Calculated properties

DFT-PBEsol gives randomly distributed Br_Ir substitutional defects in iridium (Fm-3m) (concentration of 2.9 per 100 host sites) a typical nearest-neighbor distance d(Br–Br) of 4.53 Å, a typical separation of Br from its nearest Ir neighbour of 2.57 Å and a typical nearest-neighbor distance d(Ir–Ir) of 2.68 Å.